With r²SCAN+U, we obtain for Na₃MnSiO₄(BO₃) [P2₁/m] an energy above hull (E_hull) of 16 meV per atom and a density of 3.13 g/cm^3.